Computed values

Compound, Symmetry, Theory, Formation energy per atom [eV/atom]
VCoNiSi3, R3m, r2SCAN, -0.4